{"compound": "h-BN", "system": "-1.5% uniaxial deformation along [1-100]", "method": "GFN1-xTB (tight binding)", "E_strain [meV atom⁻¹]": 5.094, "axial stress under uniaxial loading (tensile positive) [GPa]": -11.73}
{"compound": "ZrSi2CGe2", "space_group": "Imm2", "system": "+3% biaxial strain in (100), no Poisson relaxation", "method": "HISS", "remark": "doubtful", "E_strain [meV atom⁻¹]": 28.82}